Nb2ReWSe8 (Cm) was studied in r²SCAN-L (remark: doubtful: it includes the strain energy of another functional's geometry), where its excess enthalpy over a mechanical mixture of Pm NbReSe4 and Pm NbWSe4 equals -3.673 meV atom⁻¹.